* KInSe2 (space group I-42d, No. 122): PBE+D3 ΔE_f -0.96 eV atom⁻¹
* cubic scandium nitride: rVV10 (remark: doubtful: the gap is so narrow that the bands may be crossed or inverted) calculated smallest valence-to-conduction band gap at the same k-point 0.926 eV [lab value: smallest direct gap 2.1 eV (rock-salt)]
* calcium stannate (CaSnO3) (space group P4mm, No. 99): LDA ΔE_f -2.43 eV atom⁻¹
* RuFeAl2 (space group P4/mmm): SevenNet-0 (machine-learned potential) atomic volume 12.9 Å³/atom